DFT results

According to LDA, cubic Ag₆ZnO₈ [Fm-3m] has a density of states within about 0.4 eV of the Fermi level of 0.466 states/eV per atom. According to r²SCAN, an iron substitutional on chromium in cubic CrCu₃Se₄ [P-43m] (sublattice concentration 1/4) has a density of states within about 0.4 eV of the Fermi level of 0.422 states/eV per atom, a spin polarisation near the Fermi level of 64.06 %, a net spin moment of the cell of 6.016 μB and a largest spin moment on one atom of 3.167 μB.